Simulation summary

- K3Mg2F7 (I4/mmm): HLE17 (remark: doubtful) hole effective mass (harmonic mean over directions) 4.550 mₑ
- Ga2TeSe4 (I4/m), ε_[001] = -1%, uniaxial: LDA hole effective mass (harmonic mean over directions) 0.926 mₑ
- wurtzite GaP (P63mc), +1.12% shear strain between [1-100] and [11-20]: LMBJ hole effective mass (harmonic mean over directions) 0.368 mₑ; vs experiment: unstrained GaP (sphalerite, F-43m): hole mass = 0.67 m_e
- YAuOS (Cmme), +2% (001) biaxial strain: OFR2 hole effective mass (harmonic mean over directions) 0.362 mₑ, strain energy E_s 6.470 meV atom⁻¹, average in-plane stress (σ_xx + σ_yy)/2 (tensile > 0) 2.976 GPa